Ba₄PbBr₁₀ (Immm, No. 71) by r²SCAN+rVV10 -> calculated smallest direct band-gap energy Eg,dir 4.13 eV, calculated Eg^SOC 3.26 eV